Calculated properties

According to r²SCAN+rVV10, the reaction Mo(NMe2)4 → Mo(NMe2)3* + NMe2* (with one of the surface's OH pulled off it and onto the Mo in the product's settled form, so that the unit has no bond to the surface; Mo(NMe2)4 = tetrakis(dimethylamido)molybdenum) on a-Al2O3 (7.2 OH/nm²) (1.11 nm² periodic slab model) (remark: this method missed its lab check on barriers; a higher saddle may lie on the way; a structure isn't fully relaxed; crowded by its periodic images; one patch of a glass that a learned potential made; other bonds change too; the slab has a lower form) has an ETS − E(separated reactants) of -0.01 eV.